First-principles data

Ti<sub>3</sub>SiC<sub>2</sub> (space group P6<sub>3</sub>/mmc), silver incorporated on the silicon sublattice by DFT (r2SCAN) -> Bader charge on Ag -0.91 e, magnetic moment on the Ag atom 0 μB, trace of the relaxation volume tensor 6.7 Å^3, shortest Ag-Ti interatomic distance 2.77 Å, shortest Ag-Si interatomic distance 2.94 Å
wurtzite ZnO (space group P63mc), Ag on Zn's site next to Al on Zn's site, charge 0, atom: Ag with 4 O at 2.24 to 2.37 Å, part of the defect by DFT (r2SCAN) -> ground-state Bader charge of Ag 0.55 e
interstitial Ag in organosilicate glass (SiCOH) where methyl groups number one-third of the Si atoms, charge: 0, configurational average over supercells by DFT (r2SCAN) (remark: the glass is a bond-switching model) -> Bader net charge q<sub>B</sub> of Ag at the initial site of the migration path 0.08 e, total spin magnetic moment at the initial NEB endpoint 1 μB, distance between Ag and the closest neighboring atom in the initial configuration for migration 2.88 Å, E<sub>strain</sub>(IS) of the amorphous host, migration 0.01 eV